Simulation summary

At the DFT-r2SCAN level, Ba2YTaO6 (space group C2/m) shows a ΔE(VB1–VB2) of 0.00 eV.
At the r2SCAN+rVV10 level, Cs2PbZn2S4 (space group C2/m) shows a ΔE(VB1–VB2) of 0.75 eV.
At the DFT-r2SCAN level, SrHCl3 (space group P21/c) shows a ΔE(VB1–VB2) of 0.00 eV.
According to DFT-r2SCAN, NaSnO(AsO4) (space group C2/c) has a ΔE(VB1–VB2) of 0.17 eV.
According to r2SCAN+rVV10, C6H3F3 (space group C2/c) has a ΔE(VB1–VB2) of 0.12 eV.
At the r2SCAN+rVV10 level, C13H16O2 (space group P-1) shows a ΔE(VB1–VB2) of 0.08 eV.
According to DFT-r2SCAN, monoclinic CsLiSO4 has a ΔE(VB1–VB2) of 0.00 eV.
According to DFT-r2SCAN, TlBaVO4 (space group Pnma) has a ΔE(VB1–VB2) of 0.02 eV.